DFT results

HfCp(NMe2)3 adsorbed on bare Ru(0001), coverage 0.99 per nm², intact / vdW-DF2 / shortest bond length between an N atom of the adsorbate and an Ru atom of the surface: 2.35 Å